First-principles data

zinc and hafnium co-doped GaN, rocksalt phase, at 16.7% and 16.7% of the cation sites, respectively, fully relaxed, single Ga32Zn8Hf8N48 SQS / r²SCAN+rVV10 (remark: this method missed its lab check) / energy relative to the wurtzite-type (B4) structure: 519.2 meV per formula unit
Y-doped layered hexagonal Al0.67Sc0.33N (8.33% of cation sites, layers held flat), fully relaxed, single Al28Sc16Y4N48 SQS / GGA-PBEsol (remark: not checked against measurements) / energy relative to the wurtzite-type (B4) structure: 56.0 meV per formula unit
Mg-Ti co-doped h-BN-like GaN (8.33% Mg, 8.33% Ti of cation sites), constrained to be planar, fully relaxed, single Ga40Mg4Ti4N48 SQS / GGA-PBEsol (remark: not checked against measurements) / energy relative to the wurtzite-type (B4) structure: 331.3 meV per formula unit
Gd-doped layered hexagonal AlN (41.7% of cation sites, layers held flat), fully relaxed, single Al28Gd20N48 SQS / DFT-LDA (remark: not checked against measurements) / energy relative to the wurtzite-type (B4) structure: 169.9 meV per formula unit
h-BN-like ZnO with 4.17% In and 2.08% compensating vacancies on the cation sublattice, constrained to be planar, fully relaxed, single Zn45In2O48 SQS / r²SCAN+rVV10 (remark: not checked against measurements) / energy relative to the wurtzite-type (B4) structure: 83.2 meV per formula unit
layered hexagonal (held flat) AlN with Dy on 4.17% of the cation sites, stress-free, one quasi-random Al46Dy2N48 cell / r²SCAN+rVV10 (remark: not checked against measurements) / energy relative to the wurtzite-type (B4) structure: 226.1 meV per formula unit
rock salt ZnO with uncompensated vacancies on 4.17% of the O sites, relaxed lattice, Zn48O46 simulation cell / r²SCAN+rVV10 (remark: this method missed its lab check) / energy relative to the wurtzite-type (B4) structure: 182.2 meV per formula unit
Zn-Ti co-doped h-BN-like AlN (12.5% Zn, 12.5% Ti of cation sites), constrained to be planar, fully relaxed, single Al36Zn6Ti6N48 SQS / HSE06 on r²SCAN+rVV10 geometries (remark: not checked against measurements) / energy relative to the wurtzite-type (B4) structure: 155.8 meV per formula unit
Gd-doped layered hexagonal Al0.67Sc0.33N (16.7% of cation sites, layers held flat), fully relaxed, single Al24Sc16Gd8N48 SQS / HSE06 on r²SCAN+rVV10 geometries (remark: not checked against measurements) / energy relative to the wurtzite-type (B4) structure: 109.8 meV per formula unit
layered hexagonal (held flat) AlN with Sc on 16.7% of the cation sites, with the dopants confined to every second basal plane, stress-free, Al40Sc8N48 cell / r²SCAN+rVV10 (remark: not checked against measurements) / energy relative to the wurtzite-type (B4) structure: 151.9 meV per formula unit
h-BN-like Zn0.67Mg0.33O with 2.08% Ge and 2.08% compensating vacancies on the cation sublattice, constrained to be planar, fully relaxed, single Zn30Mg16GeO48 SQS / GGA-PBEsol (remark: not checked against measurements) / energy relative to the wurtzite-type (B4) structure: 35.7 meV per formula unit
zinc blende AlN co-doped with 16.7% Mg and 8.33% V on the cation sites, fully relaxed, single Al36Mg8V4N48 SQS / DFT-LDA (remark: not checked against measurements; a structure has almost no gap, so the k-mesh may be too coarse) / energy relative to the wurtzite-type (B4) structure: 102.2 meV per formula unit